Simulation summary

Ca-doped BaTiO3 perovskite (7 Ca replacing Ba per 8 f.u.) (one quasi-random cell, stress-free, space group Pm, pseudocubic axes a ≤ b ≤ c) was studied in LDA (remark: the same calculation in PBEsol on the r2SCAN+rVV10 structure missed its lab check), where its optical permittivity along a equals 6.12, its optical permittivity along b equals 5.81 and its optical permittivity along c equals 5.87.
Within ωB97M-V with measured sublimation enthalpies and rev-vdW-DF2's formation energy of the solid, the reaction NbCl5(g) + 11/2 SiHCl3(g) + H2(g) → NbSi2(s) + 7/2 SiCl4(g) + 15/2 HCl(g) (remark: this method missed its lab check) is found to have a reaction enthalpy at 298 K of 2.41 eV.